Calculated properties

Compound	Symmetry	System	Functional	Work function [eV]
Nb2VMo	Fm-3m	(110) surface, 6.7 Å film	BLYP	3.76